DFT results

Crystal; Space group; System; Theory; Remark; Result
Ga interstitial at the a-SiO2/a-InGaZnO4 interface, structural model 2; -; 0.5 Å into the amorphous InGaZnO4 from interface 2, bonded to 5 O at charge +3, bonded to 1 In + 3 O at charge +1; DFT-HSE06; "one site in one model; one charge is only metastable; includes a wider rearrangement of the stack; the defect moves or rebonds away from this site; not converged with the cell's size; its depth differs with its charge; this method missed its lab check"; "Fermi level above the amorphous InGaZnO4 VBM at which charge states +3 and +2 have equal formation energy 3.82 eV; trap level (+3/+2) below EC of a-InGaZnO4 -1.20 eV; Fermi level above the amorphous SiO2 VBM at which charge states +3 and +2 have equal formation energy 4.55 eV; trap level (+3/+2) below EC of a-SiO2 2.92 eV"
aminated m-HfO2(001) (3.8 μ-NH2 nm⁻², 3.8 μ-OH nm⁻²); -; F atom (bonded to N of the surface) of reacted F2 (split into F (on N) and F (on Hf)), coverage 0.95 × 10¹⁴ cm⁻²; r²SCAN ΔSCF on r²SCAN+rVV10 geometries; "not checked against measurements; the surface is metastable, as it has a lower form; other products may be lower"; F 1s initial-state shift vs F bound to F in gaseous F2 -2.23 eV
C-type yttrium oxide; -; complex of an O self-interstitial and a substitutional Al impurity at the Y site (O_i–Al_Y), charge +1, spin 1/2, on the Y site with 6 O at a mean 2.28 Å, about C1 symmetry, nucleus: O with 3 Y at 2.25 to 2.34 Å and 1 O at 2.52 Å, with the most spin; DD-PBE0 on HSE06 geometries; this charge is never the stable one; "¹⁷O A_iso -44.1 MHz; ¹⁷O dipolar hyperfine coupling T (A∥ = a_iso + 2T) -120 MHz; oxygen-17 quadrupole coupling constant (QCC) -14.1 MHz; local spin population from Voronoi analysis 0.805 electrons"
α-cristobalite SiO2(101) with 4.9 single silanols per nm²; -; "reaction O-SiH2(NEt2)* + H2 → O-SiH3* + HNEt2 (co-reactant's ligand exchange; following O-H* + SiH2(NEt2)2 → O-SiH2(NEt2)* + HNEt2; the grafted Si is bonded to one O of the surface), 1.63 nm² cell"; r²SCAN+rVV10; -; length of the newly formed Si–H bond in the product 1.48 Å
ZnMgO2; Pmc2_1, No. 26; substitutional W impurity at the Mg site (W_Mg), ordered alloy, under the most favorable growth conditions for the defect, Δμ_W = -0.14 eV and Δμ_Mg = -2.66 eV relative to the elemental phases; r²SCAN with HSE06 band edges; "the host itself is unstable; the chemical potentials are unsure; not checked against measurements"; "formation energy at the VBM for charge state +2 -3.09 eV; formation energy at the VBM for charge state +1 0.37 eV; formation energy at the VBM for charge state 0 4.21 eV; energy of defect formation with the Fermi level at the gap centre 0.78 eV"
amorphous phase of InGaZnO4 (270 K/ps quench); -; "O atom (bonded to 1 In, 1 Ga and 2 Zn; 3.66 Å from the defect) at interstitial H (charge -1; as a hydroxyl; nearest metals In at 2.4 Å, In at 2.6 Å, Zn at 2.6 Å, Zn at 2.8 Å and Ga at 2.9 Å)"; HSE06 on r²SCAN geometries; "such values missed their lab check; a learned potential made the glass; it may ionize in a larger cell; metals trap two of the electrons, and in HSE06 such forms are almost never as stable as charge +1; includes a lasting rearrangement of the glass"; C_Q (e²qQ/h) of ¹⁷O -2.61 MHz
outward diffusion of O at the Ru/Si-terminated CsCl-type RuSi(110) surface; -; the most weakly bound atom of an adsorbed layer of 5.5 O atoms/nm² (4 per cell), with the others left on the surface, from its most stable site 2.15 to 4.3 Å deep to that on the surface; rev-vdW-DF2; "not checked against measurements; the layer reconstructs the surface, and other reconstructions may be lower; not the effective barrier, as the route passes a lower minimum that would trap the atom"; saddle-point energy relative to the initial site, ZPE not included 0.39 eV
CH2CO(ads) → CH2C(ads) + O(ads) on the Ir(100) surface; -; -; r²SCAN+rVV10//rev-vdW-DF2; the same calculation in rev-vdW-DF2 missed its lab check; "reaction barrier measured from the adsorbed reactant 0.89 eV; ETS relative to the gas-phase reactant -1.86 eV"
H diffusion along the Σ11 (332)[1-10] symmetric tilt grain boundary in bcc Mo; -; -; RPBE; the same calculation in r2SCAN missed its lab check; "barrier to interstitial diffusion of H along [1-10] 0.71 eV; barrier to interstitial diffusion of H along [11-3] 0.24 eV"
acidic Mo–O hydrolysis (cluster: MoO2(OH)-OMoO2OH, model for: MoO3, etchant: aq. H3O⁺); -; hydrolysis route, +1 explicit H2O, 1 M etchant; PBE0-D3(BJ)/SMD//B3LYP-D4; "this method missed its lab check; the change with temperature is unreliable; rough, as its top isn't a saddle; the metal has fewer neighbors than in many solids, so may react far more easily than its film; the metal may hold too few waters; with so few waters the barrier may be far off; ωB97M-V's barriers on metals are below measured ones; forms with a further bridge, which can be much lower, were left out"; "base-10 logarithm of the per-bond Eyring rate in s⁻¹ at 80 °C and an etchant concentration of 1 mol L⁻¹ 3.2; base-10 logarithm of the per-bond Eyring rate in s⁻¹ at 160 °C and an etchant concentration of 1 mol L⁻¹ 3.4"
one Cs atom on free-standing monolayer 1H-WS2 with a vacancy of one W and three of its S neighbours (cut from the upper face); -; -; RPBE on r²SCAN+rVV10 geometries; the same calculation in r2SCAN+rVV10 missed its lab check; "binding energy at the most stable site, relative to the free atom (positive = bound) 2.38 eV; ΔETS for atom permeation, referenced to the gas-phase atom 3.10 eV; most favourable site energy, adatom on the perfect sheet taken as zero -1.49 eV; energy change from an adatom on the pristine sheet to the transition state for crossing the sheet 3.99 eV"
amorphous In-Zn oxide (In:Zn = 1:3); -; "O atom (bonded to 1 In and 3 Zn; 2.52 Å from the defect) at interstitial H (charge -1; as H on metal; nearest metals Zn at 1.6 Å, Zn at 1.7 Å, In at 3.0 Å, Zn at 3.0 Å and In at 3.1 Å)"; DFT-r2SCAN; "not checked against measurements; a learned potential made the glass; the structure isn't a minimum in HSE06; usually not the lowest form at this charge; without the cell's charged background, about 0.2 eV higher per unit of positive charge; with the core hole its sign may differ"; "O 1s binding energy shift in the initial-state approximation, relative to the O mean in the pristine film 0.06 eV; defect-induced initial-state shift in the O 1s binding energy of the same atom -0.39 eV"
polar orthorhombic (Pca21) ZrO2 with Er on 6.25% of the cation sites and compensating vacancies on 1.56% of the O sites; -; 0% biaxial strain relative to the polar phase's (111) plane, lowest-energy orientation for this phase, one Zr30Er2O63 SQS cell; DFT-PBEsol; not checked against measurements; relative energy with respect to the ferroelectric Pca2_1 film 0.0 meV per formula unit
diamond (carbon); -; B interstitial (B_i), M_tot = 0 μ_B at q = +1, M_tot = 1 μ_B at q = 0, metastable state at q = +1; DD-r²SCAN; such barriers missed their lab check, and real ones can be far lower; Marcus barrier for hole capture in charge state 0 2.19 eV
amorphous gallium zinc oxide with an atomic Ga:Zn ratio of 1:5; -; "O atom (bonded to 4 Zn; 2.58 Å from the defect) at interstitial H (charge -1; as H on metal; nearest metals Zn at 1.6 Å, Zn at 1.7 Å, Zn at 2.4 Å, Zn at 2.4 Å and Zn at 3.0 Å)"; DFT-r2SCAN; "such values missed their lab check; a learned potential made the glass; usually not the lowest form at this charge"; "C_Q (e²qQ/h) of ¹⁷O 2.74 MHz; asymmetry parameter η of the electric field gradient tensor 0.72"
the reaction Ru(EtCp)(dmpd)* + O* → Ru(EtCp)* + CH3C(CH2)CHC(CH3)CH2O* on Ru(10-11); -; dmpd: 2,4-dimethylpentadienyl; harmonic transition-state theory on RPBE//rev-vdW-DF2; only an estimate, as no saddle converged; "lg(kf/s⁻¹) at 200 °C, site-normalised, unit coverages 8.3; lg(kf/s⁻¹) at 300 °C, site-normalised, unit coverages 9.1; lg(kf/s⁻¹) at 400 °C, site-normalised, unit coverages 9.7; log10 of the backward rate constant in site⁻¹ s⁻¹ at 300 °C and unit coverages -7.0"